Simulation summary

compound	symmetry	case	functional	N↑ − N↓ summed over all Al atoms [electrons]	N↑ − N↓ summed over all Mg atoms [electrons]	N↑ − N↓ summed over all N atoms [electrons]	N↑ − N↓ summed over all Zn atoms [electrons]
wurtzite AlN	P63mc	Mg_Al-Zn_Al complex, charge q = 0, electron spin 1, symmetry ≈ Cs	HSE06 hybrid DFT	0.00	0.01	1.89	0.10